## 5-cation-layer free-standing (111) slab of cubic P-43m ZrO2, surface loading of 2 H2O for every 45 Å² of each face
PBEsol on r²SCAN+rVV10 geometries results
remark: not checked against measurements; the film left that phase as it relaxed, and what it became depends on the search
excess energy per surface area (mean of both faces, relative to the crystal and free H2O at 0 K): 0.212 J/m²
energy relative to the bulk monoclinic (P21/c) phase and free H2O at 0 K: 159.8 meV per cation

## substrate-free HfO2 film 10 cation layers thick, cut parallel to the (112) plane of the tetragonal P42/nmc crystal, pristine surface, indexed using lattice parameters 3.6, 3.6 and 5.2 Å
r²SCAN on r²SCAN+rVV10 geometries results
remark: not checked against measurements; the film left that phase as it relaxed, and what it became depends on the search
excess energy per surface area (mean of both faces, relative to the crystal): 1.456 J/m²
energy relative to the bulk monoclinic (P21/c) phase: 477.9 meV per cation
magnitude of the difference between its faces' vacuum levels: 0.01 eV

## a free-standing (111) film of 5 cation layers cut from polar orthorhombic (Pca21) Hf0.5Zr0.5O2, polar axis c, Hf and Zr in alternate planes, with 3 H2O taken up on each face per 45 Å² cell
r²SCAN+rVV10 results
remark: not checked against measurements; includes the effect of the field from its faces' net charge
excess energy per surface area (mean of both faces, relative to the crystal and free H2O at 0 K): 0.141 J/m²
energy relative to the bulk monoclinic (P21/c) phase and free H2O at 0 K: 78.6 meV per cation